Calculated properties

[r2SCAN] monoclinic O₈SiSn₃ (C2/m): mean electron effective mass = 0.25 electron masses
[PBE] ZrTi5N6 (C2/m): lowest optical phonon at the zone centre (negative if imaginary) = 163.9 cm⁻¹